HfRuTa$_2$ (space group Immm, no. 71) | r²SCAN | average QTAIM charge of Hf 1.34 e | average QTAIM charge of Ta 0.15 e | average QTAIM charge of Ru -1.64 e